Computed values

Formula  Symmetry  System  Theory  Result
CuSnOS  P4/nmm, no. 129  -  PBEsol+DMFT  max. long-lived d moment (PM state) 0.026 Bohr magnetons; max. instantaneous d moment 0.460 Bohr magnetons; mass enhancement m*/m 1.011
nickel germanide (Ni$_7$Ge)  P$\bar{6}$m2, no. 187  (0001) plane strained biaxially by +1.2%  PBEsol+DMFT  max. long-lived d moment (PM state) 0.315 Bohr magnetons; max. instantaneous d moment 1.039 Bohr magnetons; mass enhancement m*/m 1.991
A15 elemental chromium  -  -  PBEsol+DMFT  max. long-lived d moment (PM state) 0.149 Bohr magnetons; max. instantaneous d moment 1.978 Bohr magnetons; mass enhancement m*/m 1.252
Mn3FeCo12  Im-3m  on the lattice of Mn3FeIr12  PBEsol+DMFT  max. long-lived d moment (PM state) 3.715 Bohr magnetons; max. instantaneous d moment 3.840 Bohr magnetons